Q: What does transition-state theory on optB88-vdW//r2SCAN+rVV10 give for tricarbonyl(cycloheptatriene)molybdenum adsorbed on a full inhibitor layer of trimethoxy(propyl)silane (bound by Si(nPr)(OMe)3 + H* → SiC5H13O2* + CH4O; 2.8 per nm²) on a-SiO2 with a surface OH coverage of 4.1 per nm² (1.45 nm² cell, gas at 10 Pa) (remark: not checked against measurements; one patch of a glass that a learned potential made; the slab has a lower form; with estimated vibrations)?
A: The log10(equilibrium coverage) of the molecularly adsorbed species at 250 °C, as a fraction of sites and with reactions neglected is -7.2.